Computed values

[PW6B95-D3(BJ)//ωB97X-D3(BJ)] gas-phase protolysis RuCp2 + PH3 → Ru(PH2)Cp + CpH (remark: the same calculation in ωB97M-V missed its lab check on transition metals' reaction enthalpies): molar reaction enthalpy ΔrH at T = 298 K = 252.1 kJ mol⁻¹
[RPBE] substitutional S on Ir sites at the IrAl(110)/O-terminated α-quartz SiO2(0001) coincidence interface, solute coverage 1 atom per 1.27 nm², 10:6 coincidence cell, 0° rotation, SiO2 strained 1.4% and -0.6% (remark: the same calculation in r2SCAN missed its lab check; an idealized interface, with no sites tried inside the SiO2; the partner has distorted; the fracture surfaces are metastable; the conductor would break within itself first; the bare oxygen-rich face may have a lower form): change in Griffith work of interfacial separation per solute atom (Rice-Wang, negative if embrittling), solute on the IrAl fracture surface = -1.80 eV
[r2SCAN] diffusion of the interstitial H along the Σ7 (321)[-111] symmetric tilt grain boundary in CsCl-type RuAl (remark: not checked against measurements): segregation energy relative to the same defect in bulk RuAl (negative = favourable) = -0.44 eV
[LAK on r2SCAN geometries] amorphous oxide with a metal composition of In:Ga:Zn = 2:1:2, O atom (bonded to 1 Ga and 2 Zn; 2.98 Å from the defect) at interstitial H (charge -1; as H on metal; nearest metals Ga at 1.7 Å, In at 1.8 Å, Zn at 3.0 Å, In at 3.0 Å and Zn at 3.1 Å) (remark: such values missed their lab check; a learned potential made the glass; usually not the lowest form at this charge; includes a lasting rearrangement of the glass): ¹⁷O quadrupole coupling constant (C_Q) = 2.42 MHz
[PBEsol ΔSCF on r2SCAN+rVV10 geometries] hydroxylated α-Al2O3(0001) slab carrying 15.3 bridging OH groups per square nanometer of surface, surface O atom (bonded to 2 Al, and to Al of the adsorbate; accepting an H bond from O; 0.1 Å below the adsorbate-free surface's top heavy atom) beside the adsorbed product of the step O-AlMe(OiPr)* + O3 → O-Al(OiPr)(OOOMe)* (earlier: AlMe2(OiPr) monomer binds at O-H and loses Me as CH4), at a coverage of 0.73/nm² (remark: its lab check passed, but had no case like this; the product may have lower forms): O 1s core ionization energy (relative to the vacuum level of the surface with no adsorbate, calibrated using one experimental peak) = 534.01 eV, O 1s core-level shift with respect to the substrate line = -0.33 eV
[TASK on r2SCAN+rVV10 geometries] Nb-substituted 2H-MoS2 (P63/mmc, 3.12% of Mo replaced, N_Nb = 5.8×10²⁰ cm⁻³), ordered uncharged dopants in a bulk layered crystal, r2SCAN+rVV10-optimized lattice of the undoped material, spin-orbit effects ignored (remark: not checked against measurements): EV − EF (undoped host with the same number of holes in jellium) = 0.334 eV
[r2SCAN-D4//ωB97X-D3(BJ)] the gas-phase dissociative electron attachment e⁻ + SeCl(NEt2) → SeCl⁻ + NEt2 (remark: not checked against measurements): 0 K thermochemical limit for the reaction = -0.17 eV
[B3LYP-D4/C-PCM] first intermediate in the aqueous cleavage of the Si-Sb bond of Si(OH)3-SbH2 (a cluster model of antimony-doped silicon) by HF2⁻, 3 further explicit waters, etchant at 1 mol/L, associative path; at this point: adduct: Si(central)–Sb(leaving) bond length = 2.615 Å, Si–F distance to the incoming group = 1.806 Å, angle of the new bond relative to the bond to the leaving group = 86 deg
[LAK on r2SCAN geometries] amorphous In-Zn oxide (In:Zn = 1:2), Zn atom (bonded to 4 O; 3.22 Å from the defect) at an O vacancy (charge +2; the missing O was bonded to 3 In and 1 Zn; nearest metals In at 2.2 Å, Zn at 2.2 Å, In at 2.5 Å, In at 2.5 Å and Zn at 3.2 Å) (remark: such values missed their lab check; a learned potential made the glass; includes a lasting rearrangement of the glass): electric quadrupole interaction constant C_Q(⁶⁷Zn) = 25.1 MHz
[r2SCAN] IrAl (Pm-3m), He interstitial, He dissolved from He gas into its most stable position, adjacent to 1 Al (remark: not checked against measurements; the real crystal is probably full of vacancies, unlike this ideal one): solution energy without ZPE correction = 5.91 eV, solution energy E_sol including zero-point energy = 6.05 eV
[rev-vdW-DF2] bare (001) surface of the monoclinic polymorph of HfO2, ordered monolayer of the phosphonic acid C7H9O3P (R-PO(OH)2 → RPO3H* + H*, R = benzyl, H* on a surface anion), molecular coverage 3.79 nm⁻², 2 per periodic cell (remark: includes a rearrangement of the surface): ⟨N_bonds⟩ (molecule–surface) = 3 per molecule, average adsorbate–substrate bond length d(O–Hf) = 2.29 Å
[rev-vdW-DF2] two GaSe-type Ga2SSe layers, Se-Ga-Ga-S (from the bottom) on S-Ga-Ga-Se (from the bottom), AbbA BaaB stacked, stacking listed bottom to top, anions in uppercase (remark: not checked against measurements): rigid-layer shear mode frequency = 13.5 1/cm, rigid-layer LBM frequency = 27.7 1/cm